DFT results

adsorbed MoO2Cl2 on Mo(110) with preadsorbed NH at 7.1 per nm², 1.12 nm² surface supercell by rev-vdW-DF2 (remark: the layer rearranges into a higher form than its reference, and a lower one may exist; an adsorbed state may be short-lived; it may split as it lands; the layer has a lower arrangement that the search missed; the search may have missed a lower arrangement of the layer) => net Bader charge on the adsorbate -2.34 e, work function change on adsorption 0.83 eV, highest harmonic wavenumber of the adsorbate 488 cm-1
SiCl2 on Si(100)-(2×1) bearing an OH–H pair on every dimer in the same-side (non-alternating) arrangement along the row, undissociated, 0.85 molecules/nm² by r2SCAN+rVV10 (remark: at best metastable, as a reacted form is lower in r2SCAN+rVV10) => net Bader charge on the adsorbate 0.03 e, vacuum level shift on adsorption 0.58 eV
BI3 adsorption complex on clean Cu(111), undissociated, 1.14 molecules/nm² by r2SCAN+rVV10 (remark: at best metastable, as a reacted form is lower in r2SCAN+rVV10) => net Bader charge on the adsorbate -0.50 e, work function change on adsorption -0.72 eV
CH3CH2C on Si-terminated tetragonal MoSi2(112) by rev-vdW-DF2 => net Bader charge on the adsorbate -1.59 e, work function change on adsorption (one adsorbate per 1.24 nm²) -0.22 eV, highest harmonic wavenumber of the adsorbate 3005 cm-1